DFT results

Compound & Symmetry & Theory & Result \\
\hline
rhenium heptafluoride & P-1, no. 2 & r2SCAN+rVV10 & formation energy -2.27 eV/atom \\
Pt3Cu6Zn9P2 & Amm2, no. 38 & r2SCAN & volume 14.0 Å³/atom \\
Tl2SiSe3 & P-1 & r2SCAN+rVV10 & formation energy -0.55 eV/atom \\
KGaGeS4 & C2 & r2SCAN+rVV10 & density 2.59 g/cm³; energy above competing phases 48 meV/atom; cohesive energy 3.77 eV/atom \\
Tl3NiCl5 & Cmcm & r2SCAN+U & density 5.86 g/cm³ \\
RbAgI2 & Cmcm, no. 63 & HSE06 & calculated least direct gap 3.12 eV \\
Pd6Tl2B & Fm-3m, no. 225 & r2SCAN & magnetic moment 0.00 μB/atom \\
titanite-type CaSi2O5 & C2/c, no. 15 & r2SCAN & shear modulus 77 GPa; Young's modulus 201 GPa \\